Calculated properties

amorphous Ge17Sb8Te75 by r2SCAN+rVV10 (remark: a learned potential made the glass; this method failed its lab check; its conductivities tend to be low) → 600 K thermal conductivity by the Allen-Feldman (AF) method 0.140 W/mK
amorphous Hf₀.₅₈Si₀.₂₉Ti₀.₁₃O₂ by r2SCAN+rVV10 (remark: a learned potential made the glass; this method failed its lab check; its conductivities tend to be low) → 600 K thermal conductivity by the Allen-Feldman (AF) method 0.839 W/mK
amorphous Hf₀.₅Si₀.₂₃Lu₀.₁₆Al₀.₁₁O₁.₈₆ by r2SCAN+rVV10 (remark: a learned potential made the glass; this method failed its lab check; its conductivities tend to be low) → 100 K thermal conductivity by the Allen-Feldman (AF) method 0.324 W/mK, 150 K thermal conductivity by the Allen-Feldman (AF) method 0.442 W/mK, 200 K thermal conductivity by the Allen-Feldman (AF) method 0.533 W/mK, 250 K thermal conductivity by the Allen-Feldman (AF) method 0.601 W/mK, 400 K thermal conductivity by the Allen-Feldman (AF) method 0.716 W/mK, 500 K thermal conductivity by the Allen-Feldman (AF) method 0.753 W/mK
amorphous S-Ge-Se (30 at.% Ge and 30 at.% Se, balance S) by r2SCAN+rVV10 (remark: a learned potential made the glass; this method failed its lab check; its conductivities tend to be low) → 600 K thermal conductivity by the Allen-Feldman (AF) method 0.170 W/mK
amorphous C₀.₅₆B₀.₃₅N₀.₀₉ (2.720 g/cc) by r2SCAN+rVV10 (remark: a learned potential made the glass; this method failed its lab check; its conductivities tend to be low) → 600 K thermal conductivity by the Allen-Feldman (AF) method 2.86 W/mK
amorphous Se₀.₄₄Ge₀.₂₅Sb₀.₁₇Te₀.₁₄ by r2SCAN+rVV10 (remark: a learned potential made the glass; this method failed its lab check; its conductivities tend to be low) → 100 K thermal conductivity by the Allen-Feldman (AF) method 0.139 W/mK, 150 K thermal conductivity by the Allen-Feldman (AF) method 0.146 W/mK, 200 K thermal conductivity by the Allen-Feldman (AF) method 0.150 W/mK, 250 K thermal conductivity by the Allen-Feldman (AF) method 0.151 W/mK, 400 K thermal conductivity by the Allen-Feldman (AF) method 0.153 W/mK, 500 K thermal conductivity by the Allen-Feldman (AF) method 0.153 W/mK
amorphous InWOx (In:W = 88:12) by r2SCAN+rVV10 (remark: a learned potential made the glass; this method failed its lab check; its conductivities tend to be low) → 100 K thermal conductivity by the Allen-Feldman (AF) method 0.421 W/mK, 150 K thermal conductivity by the Allen-Feldman (AF) method 0.547 W/mK, 200 K thermal conductivity by the Allen-Feldman (AF) method 0.634 W/mK, 250 K thermal conductivity by the Allen-Feldman (AF) method 0.693 W/mK, 400 K thermal conductivity by the Allen-Feldman (AF) method 0.783 W/mK, 500 K thermal conductivity by the Allen-Feldman (AF) method 0.810 W/mK
amorphous Si₀.₇₁Ca₀.₂₉O₁.₇₁ by r2SCAN+rVV10 (remark: a learned potential made the glass; this method failed its lab check; its conductivities tend to be low) → 600 K thermal conductivity by the Allen-Feldman (AF) method 0.945 W/mK
amorphous hafnium oxynitride (N/(N+O) = 0.46) by r2SCAN+rVV10 (remark: a learned potential made the glass; this method failed its lab check; its conductivities tend to be low) → 600 K thermal conductivity by the Allen-Feldman (AF) method 0.912 W/mK
amorphous GaInZnOx (Ga:In:Zn = 36:32:32) by r2SCAN+rVV10 (remark: a learned potential made the glass; this method failed its lab check; its conductivities tend to be low) → 100 K thermal conductivity by the Allen-Feldman (AF) method 0.448 W/mK, 150 K thermal conductivity by the Allen-Feldman (AF) method 0.581 W/mK, 200 K thermal conductivity by the Allen-Feldman (AF) method 0.669 W/mK, 250 K thermal conductivity by the Allen-Feldman (AF) method 0.729 W/mK, 400 K thermal conductivity by the Allen-Feldman (AF) method 0.820 W/mK, 500 K thermal conductivity by the Allen-Feldman (AF) method 0.847 W/mK
amorphous silicon zirconium oxynitride (Zr/(Si+Zr) = 0.22, N/(N+O) = 0.21) by r2SCAN+rVV10 (remark: a learned potential made the glass; this method failed its lab check; its conductivities tend to be low) → 100 K thermal conductivity by the Allen-Feldman (AF) method 0.400 W/mK, 150 K thermal conductivity by the Allen-Feldman (AF) method 0.569 W/mK, 200 K thermal conductivity by the Allen-Feldman (AF) method 0.691 W/mK, 250 K thermal conductivity by the Allen-Feldman (AF) method 0.782 W/mK, 400 K thermal conductivity by the Allen-Feldman (AF) method 0.946 W/mK, 500 K thermal conductivity by the Allen-Feldman (AF) method 1.01 W/mK
amorphous Sn₀.₆₉Ga₀.₃₁O₁.₈₄ by r2SCAN+rVV10 (remark: a learned potential made the glass; this method failed its lab check; its conductivities tend to be low) → 600 K thermal conductivity by the Allen-Feldman (AF) method 0.968 W/mK
amorphous Se₀.₆₈As₀.₂₄Te₀.₀₈ by r2SCAN+rVV10 (remark: a learned potential made the glass; this method failed its lab check; its conductivities tend to be low) → 600 K thermal conductivity by the Allen-Feldman (AF) method 0.146 W/mK
amorphous Te₀.₇₂Ge₀.₁₇Sb₀.₁₁ by r2SCAN+rVV10 (remark: a learned potential made the glass; this method failed its lab check; its conductivities tend to be low) → 100 K thermal conductivity by the Allen-Feldman (AF) method 0.126 W/mK, 150 K thermal conductivity by the Allen-Feldman (AF) method 0.130 W/mK, 200 K thermal conductivity by the Allen-Feldman (AF) method 0.131 W/mK, 250 K thermal conductivity by the Allen-Feldman (AF) method 0.132 W/mK, 400 K thermal conductivity by the Allen-Feldman (AF) method 0.133 W/mK, 500 K thermal conductivity by the Allen-Feldman (AF) method 0.133 W/mK
amorphous Mg50Zr50 oxide by r2SCAN+rVV10 (remark: a learned potential made the glass; this method failed its lab check; its conductivities tend to be low) → 100 K thermal conductivity by the Allen-Feldman (AF) method 0.508 W/mK, 150 K thermal conductivity by the Allen-Feldman (AF) method 0.748 W/mK, 200 K thermal conductivity by the Allen-Feldman (AF) method 0.919 W/mK, 250 K thermal conductivity by the Allen-Feldman (AF) method 1.04 W/mK, 400 K thermal conductivity by the Allen-Feldman (AF) method 1.21 W/mK, 500 K thermal conductivity by the Allen-Feldman (AF) method 1.27 W/mK
amorphous carbon-hydrogen (53 at.% C and 47 at.% H, 1.506 g/cc) by r2SCAN+rVV10 (remark: a learned potential made the glass; this method failed its lab check; its conductivities tend to be low) → 100 K thermal conductivity by the Allen-Feldman (AF) method 0.299 W/mK, 150 K thermal conductivity by the Allen-Feldman (AF) method 0.423 W/mK, 200 K thermal conductivity by the Allen-Feldman (AF) method 0.519 W/mK, 250 K thermal conductivity by the Allen-Feldman (AF) method 0.595 W/mK, 400 K thermal conductivity by the Allen-Feldman (AF) method 0.749 W/mK, 500 K thermal conductivity by the Allen-Feldman (AF) method 0.813 W/mK
amorphous La41Zr30Ta29 oxide by r2SCAN+rVV10 (remark: a learned potential made the glass; this method failed its lab check; its conductivities tend to be low) → 100 K thermal conductivity by the Allen-Feldman (AF) method 0.398 W/mK, 150 K thermal conductivity by the Allen-Feldman (AF) method 0.539 W/mK, 200 K thermal conductivity by the Allen-Feldman (AF) method 0.641 W/mK, 250 K thermal conductivity by the Allen-Feldman (AF) method 0.713 W/mK, 400 K thermal conductivity by the Allen-Feldman (AF) method 0.824 W/mK, 500 K thermal conductivity by the Allen-Feldman (AF) method 0.858 W/mK
amorphous Sb43Ge22Te35 by r2SCAN+rVV10 (remark: a learned potential made the glass; this method failed its lab check; its conductivities tend to be low) → 600 K thermal conductivity by the Allen-Feldman (AF) method 0.162 W/mK
amorphous C₇H₃ (1.951 g/cc) by r2SCAN+rVV10 (remark: a learned potential made the glass; this method failed its lab check; its conductivities tend to be low) → 600 K thermal conductivity by the Allen-Feldman (AF) method 1.93 W/mK
amorphous Ti60Nb26Hf14 oxide by r2SCAN+rVV10 (remark: a learned potential made the glass; this method failed its lab check; its conductivities tend to be low) → 600 K thermal conductivity by the Allen-Feldman (AF) method 1.17 W/mK
amorphous Si-N (44 at.% N, balance Si, 2.637 g/cc) by r2SCAN+rVV10 (remark: a learned potential made the glass; this method failed its lab check; its conductivities tend to be low) → 600 K thermal conductivity by the Allen-Feldman (AF) method 1.24 W/mK
amorphous S₀.₄₄Ge₀.₂₂Se₀.₂₁Sb₀.₁₃ by r2SCAN+rVV10 (remark: a learned potential made the glass; this method failed its lab check; its conductivities tend to be low) → 100 K thermal conductivity by the Allen-Feldman (AF) method 0.141 W/mK, 150 K thermal conductivity by the Allen-Feldman (AF) method 0.155 W/mK, 200 K thermal conductivity by the Allen-Feldman (AF) method 0.162 W/mK, 250 K thermal conductivity by the Allen-Feldman (AF) method 0.166 W/mK, 400 K thermal conductivity by the Allen-Feldman (AF) method 0.170 W/mK, 500 K thermal conductivity by the Allen-Feldman (AF) method 0.172 W/mK
amorphous Si-C (14 at.% C, balance Si, 2.503 g/cc) by r2SCAN+rVV10 (remark: a learned potential made the glass; this method failed its lab check; its conductivities tend to be low) → 100 K thermal conductivity by the Allen-Feldman (AF) method 0.417 W/mK, 150 K thermal conductivity by the Allen-Feldman (AF) method 0.570 W/mK, 200 K thermal conductivity by the Allen-Feldman (AF) method 0.662 W/mK, 250 K thermal conductivity by the Allen-Feldman (AF) method 0.717 W/mK, 400 K thermal conductivity by the Allen-Feldman (AF) method 0.792 W/mK, 500 K thermal conductivity by the Allen-Feldman (AF) method 0.812 W/mK
amorphous Ge43Se57 by r2SCAN+rVV10 (remark: a learned potential made the glass; this method failed its lab check; its conductivities tend to be low) → 600 K thermal conductivity by the Allen-Feldman (AF) method 0.187 W/mK
amorphous Ge₀.₄₂Se₀.₃S₀.₂₈ by r2SCAN+rVV10 (remark: a learned potential made the glass; this method failed its lab check; its conductivities tend to be low) → 100 K thermal conductivity by the Allen-Feldman (AF) method 0.172 W/mK, 150 K thermal conductivity by the Allen-Feldman (AF) method 0.188 W/mK, 200 K thermal conductivity by the Allen-Feldman (AF) method 0.195 W/mK, 250 K thermal conductivity by the Allen-Feldman (AF) method 0.199 W/mK, 400 K thermal conductivity by the Allen-Feldman (AF) method 0.203 W/mK, 500 K thermal conductivity by the Allen-Feldman (AF) method 0.205 W/mK
amorphous Hf59Ti41 oxide by r2SCAN+rVV10 (remark: a learned potential made the glass; this method failed its lab check; its conductivities tend to be low) → 100 K thermal conductivity by the Allen-Feldman (AF) method 0.402 W/mK, 150 K thermal conductivity by the Allen-Feldman (AF) method 0.580 W/mK, 200 K thermal conductivity by the Allen-Feldman (AF) method 0.718 W/mK, 250 K thermal conductivity by the Allen-Feldman (AF) method 0.820 W/mK, 400 K thermal conductivity by the Allen-Feldman (AF) method 0.988 W/mK, 500 K thermal conductivity by the Allen-Feldman (AF) method 1.04 W/mK
amorphous zirconium hafnium yttrium oxynitride (Hf/(Zr+Hf+Y) = 0.34, Y/(Zr+Hf+Y) = 0.21, N/(N+O) = 0.08) by r2SCAN+rVV10 (remark: a learned potential made the glass; this method failed its lab check; its conductivities tend to be low) → 100 K thermal conductivity by the Allen-Feldman (AF) method 0.445 W/mK, 150 K thermal conductivity by the Allen-Feldman (AF) method 0.623 W/mK, 200 K thermal conductivity by the Allen-Feldman (AF) method 0.750 W/mK, 250 K thermal conductivity by the Allen-Feldman (AF) method 0.840 W/mK, 400 K thermal conductivity by the Allen-Feldman (AF) method 0.979 W/mK, 500 K thermal conductivity by the Allen-Feldman (AF) method 1.02 W/mK
amorphous Se₀.₇₆Ge₀.₁₉Sn₀.₀₅ by r2SCAN+rVV10 (remark: a learned potential made the glass; this method failed its lab check; its conductivities tend to be low) → 100 K thermal conductivity by the Allen-Feldman (AF) method 0.122 W/mK, 150 K thermal conductivity by the Allen-Feldman (AF) method 0.129 W/mK, 200 K thermal conductivity by the Allen-Feldman (AF) method 0.132 W/mK, 250 K thermal conductivity by the Allen-Feldman (AF) method 0.134 W/mK, 400 K thermal conductivity by the Allen-Feldman (AF) method 0.136 W/mK, 500 K thermal conductivity by the Allen-Feldman (AF) method 0.136 W/mK
amorphous zirconium hafnium silicon oxynitride (Hf/(Zr+Hf+Si) = 0.32, Si/(Zr+Hf+Si) = 0.15, N/(N+O) = 0.38) by r2SCAN+rVV10 (remark: a learned potential made the glass; this method failed its lab check; its conductivities tend to be low) → 600 K thermal conductivity by the Allen-Feldman (AF) method 1.01 W/mK
amorphous Sn42In31Ga27 oxide by r2SCAN+rVV10 (remark: a learned potential made the glass; this method failed its lab check; its conductivities tend to be low) → 600 K thermal conductivity by the Allen-Feldman (AF) method 0.931 W/mK
amorphous Ge36S64 by r2SCAN+rVV10 (remark: a learned potential made the glass; this method failed its lab check; its conductivities tend to be low) → 600 K thermal conductivity by the Allen-Feldman (AF) method 0.249 W/mK
amorphous Ti₀.₇₅Ta₀.₂₅O₂.₁₂ by r2SCAN+rVV10 (remark: a learned potential made the glass; this method failed its lab check; its conductivities tend to be low) → 100 K thermal conductivity by the Allen-Feldman (AF) method 0.449 W/mK, 150 K thermal conductivity by the Allen-Feldman (AF) method 0.649 W/mK, 200 K thermal conductivity by the Allen-Feldman (AF) method 0.797 W/mK, 250 K thermal conductivity by the Allen-Feldman (AF) method 0.906 W/mK, 400 K thermal conductivity by the Allen-Feldman (AF) method 1.09 W/mK, 500 K thermal conductivity by the Allen-Feldman (AF) method 1.15 W/mK